Simulation summary

| Formula | Symmetry | Case | Theory | Calculated band gap [eV] |
|---|---|---|---|---|
| Ta2MoSe4Te2 | P3m1 | -3.6% uniaxial strain along [11-20], other dimensions held | DFT-HSE06 | 0.00 |